aqueous Ge-O scission with HF$_2$⁻ as the etching species (Ge(OH)$_3$-OGe(OH)$_3$ cluster for GeO$_2$) (with 3 extra explicit water molecules and 1 M etchant, via an associative route) was studied in B3LYP-D4/C-PCM (remark: this method missed its lab check), where its Gibbs free energy increase at 25 °C between the two points that define the ωB97M-V barrier equals 15.7 kJ mol⁻¹.
the wet-chemical oxidation of the Si-C bond in a SiOCH low-k dielectric (Si(OSiH$_3$)$_2$(OH)-CH$_3$ cluster) by aqueous H$_2$O$_2$ (stepwise oxidative pathway, 1 M etchant, 3 added explicit waters) was studied in B3LYP-D4/C-PCM (remark: this method missed its lab check), where its Gibbs free energy increase at 25 °C between the two points that define the ωB97M-V barrier equals 161.9 kJ mol⁻¹.
Within B3LYP-D4/C-PCM, the oxidation of the Si–Ge bond in the SiGe cluster model Si(GeH$_3$)(OH)F-GeH$_3$ by HO$_2$⁻ in water (stepwise oxidative pathway, 1 M etchant, 3 added explicit waters) (remark: this method missed its lab check; ωB97M-V's barriers for Ge and SiGe are far above those from measured etch rates) is found to have a Gibbs free energy increase at 25 °C between the two points that define the ωB97M-V barrier of 30.5 kJ mol⁻¹.
Within B3LYP-D4/C-PCM, Mo–N bond cleavage in MoO$_2$(OH)-NHMoO$_2$OH (a cluster model of an oxidized molybdenum nitride surface) by H$_3$PO$_4$ in aqueous solution (3 additional explicit water molecules, 1 M etchant, pathway in which the metal first binds the incoming group) (remark: this method missed its lab check; rough, as its top isn't a saddle; the metal has fewer neighbors than in many solids, so may react far more easily than its film; the metal may hold too few waters; ωB97M-V's barriers on metals are below measured ones; forms with a further bridge, which can be much lower, were left out) is found to have a Gibbs free energy increase at 25 °C between the two points that define the ωB97M-V barrier of 14.0 kJ mol⁻¹.
the aqueous cleavage of the Si-C bond of SiF3-CH=CH2 (a cluster model of a low-k film, as made or after a plasma) by acid hydrolysis with H3O⁺ (with 3 extra explicit water molecules and 1 M etchant, via an associative route) was studied in B3LYP-D4/C-PCM (remark: this method missed its lab check; probably too high, as the hydronium must stay beside the bond), where its Gibbs free energy increase at 25 °C between the two points that define the ωB97M-V barrier equals 145.8 kJ mol⁻¹.
Within B3LYP-D4/C-PCM, aqueous H$_2$SO$_5$ oxidation of Si–H in Si(OSiH$_3$)(SiH$_3$)$_2$-H, a native-oxide-on-silicon cluster model (3 more explicit waters, c(etchant) = 1 mol/L, etchant preassembled, oxidation in one step) (remark: this method missed its lab check) is found to have a Gibbs free energy increase at 25 °C between the two points that define the ωB97M-V barrier of 124.7 kJ mol⁻¹.
the Ge-H bond cleavage of cluster Ge(SiH$_3$)$_3$-H (SiGe model) by F⁻(aq) with NH$_4$⁺(aq) (3 more waters included explicitly, 1 mol dm⁻³ etchant with its components already associated, proceeds directly with no adduct) was studied in B3LYP-D4/C-PCM (remark: this method missed its lab check; ωB97M-V's barriers for Ge and SiGe are far above those from measured etch rates), where its Gibbs free energy increase at 25 °C between the two points that define the ωB97M-V barrier equals 152.2 kJ mol⁻¹.
Within B3LYP-D4/C-PCM, aqueous Si-O scission with HF$_2$⁻ as the etching species (Si(OH)$_2$F-OSi(OH)$_3$ cluster for SiO$_2$) (with 3 extra explicit water molecules and 1 M etchant, via an associative route) (remark: this method missed its lab check) is found to have a Gibbs free energy increase at 25 °C between the two points that define the ωB97M-V barrier of 55.9 kJ mol⁻¹.
In-As bond breaking by H2O in the water-solvated In(OH)$_2$(H$_2$O)-AsH$_2$ cluster model of InAs (cluster-continuum, 1 added explicit waters, pure H2O, hydrolysis path) was studied in B3LYP-D4/C-PCM (remark: this method missed its lab check; the metal has fewer neighbors than in many solids, so may react far more easily than its film; the metal may hold too few waters; ωB97M-V's barriers on metals are below measured ones), where its Gibbs free energy increase at 25 °C between the two points that define the ωB97M-V barrier equals 93.9 kJ mol⁻¹.
HF-mediated Si–Ge bond scission in the SiGe model cluster SiF$_3$-Ge(GeH$_3$)$_3$ in water (with 3 extra explicit water molecules and 1 M etchant, via an associative route) was studied in B3LYP-D4/C-PCM (remark: this method missed its lab check; B3LYP-D4 and ωB97M-V disagree, so the saddle may be misplaced; a lower path may exist; ωB97M-V's barriers for Ge and SiGe are far above those from measured etch rates), where its Gibbs free energy increase at 25 °C between the two points that define the ωB97M-V barrier equals 105.4 kJ mol⁻¹.
Within B3LYP-D4/C-PCM, the aqueous-phase reaction of H2O with Ge(GeH$_3$)(OH)$_2$-GeH$_3$ (Ge cluster model) that breaks the Ge-Ge bond (direct pathway with no adduct intermediate, in pure water, 6 extra water molecules treated explicitly) (remark: this method missed its lab check; ωB97M-V's barriers for Ge and SiGe are far above those from measured etch rates) is found to have a Gibbs free energy increase at 25 °C between the two points that define the ωB97M-V barrier of 132.5 kJ mol⁻¹.
the aqueous oxidation of the Si-Si bond of SiHF2-SiH3 (a cluster model of silicon) by peracetic acid with HF (3 further explicit waters, etchant at 1 mol/L, its parts already together, multistep oxidation) was studied in B3LYP-D4/C-PCM (remark: this method missed its lab check), where its Gibbs free energy increase at 25 °C between the two points that define the ωB97M-V barrier equals 37.0 kJ mol⁻¹.
Si–Si bond cleavage by water in the Si cluster model Si(OH)$_3$-SiF$_3$ in the aqueous phase (associative route in pure H₂O, 3 explicit waters in addition to the reactants) was studied in B3LYP-D4/C-PCM (remark: this method missed its lab check), where its Gibbs free energy increase at 25 °C between the two points that define the ωB97M-V barrier equals 53.8 kJ mol⁻¹.
the aqueous cleavage of the Ge-H bond of GeH2(GeH3)-H (a cluster model of germanium) by HF with H3O⁺ (3 more waters included explicitly, 1 mol dm⁻³ etchant with its components already associated, proceeds directly with no adduct) was studied in B3LYP-D4/C-PCM (remark: this method missed its lab check; ωB97M-V's barriers for Ge and SiGe are far above those from measured etch rates), where its Gibbs free energy increase at 25 °C between the two points that define the ωB97M-V barrier equals 132.1 kJ mol⁻¹.
Within B3LYP-D4/C-PCM, Si-O scission by H$_3$PO$_4$(aq) in SiF$_3$-OSn(OH)$_3$ (Sn silicate cluster) (with 3 extra explicit water molecules and 1 M etchant, via an associative route) (remark: this method missed its lab check; the metal has fewer neighbors than in many solids, so may react far more easily than its film; the metal may hold too few waters; forms with a further bridge, which can be much lower, were left out) is found to have a Gibbs free energy increase at 25 °C between the two points that define the ωB97M-V barrier of 39.8 kJ mol⁻¹.
HCl-mediated Zn–S bond scission in the ZnS model cluster Zn(OH)(H$_2$O)$_2$-SH in water (extra explicit H2O: 3, etchant: 1 mol/L, preassociated, pathway: metal binds incoming ligand first) was studied in B3LYP-D4/C-PCM (remark: this method missed its lab check; the metal has fewer neighbors than in many solids, so may react far more easily than its film; the metal may hold too few waters; ωB97M-V's barriers on metals are below measured ones), where its Gibbs free energy increase at 25 °C between the two points that define the ωB97M-V barrier equals 66.3 kJ mol⁻¹.